Computed values

non-crystalline Ga-Zn oxide of metal composition Ga:Zn = 2:1, O atom (neighbours Ga at 1.86 Å (which has 4 O), Ga at 1.86 Å (4 O), Ga at 2.04 Å (5 O)), defect-free, melt-quenched sample 7, broadened by 1 eV, energy scale aligned to the experimental peak of ZnO; r²SCAN with a full core hole (remark: not checked against measurements; a learned potential made the glass); O K-edge XANES peak cross-section (only peak): 1.19 Mb